First-principles data

Crystal  Symmetry  Method  Result
niobium oxide phosphate (NbO(PO₄))  Pna2₁  r2SCAN meta-GGA  avg. Bader charge (Nb) 3.02 e; avg. Bader charge (P) 3.93 e; avg. Bader charge (O) -1.39 e
TlNpNbO₆  P3̄1c  r2SCAN meta-GGA  average electron effective mass 8.10 m₀
Nb₆PdSn  Cmmm  r2SCAN meta-GGA  bulk elastic modulus 179 GPa
Zr₃Rh₂Sn₃  P6̄2m  r2SCAN meta-GGA  bare intraband plasma frequency ħω_p 3.29 eV; unscreened plasma energy (minimum over polarisation directions) 2.79 eV; energy of the lowest plasmon mode 15.58 eV; percentage of solar radiation absorbed by an opaque slab 41 %; visible light transmission (VLT) through a 10 nm film 21 %; hyperbolic bandwidth 0.00 eV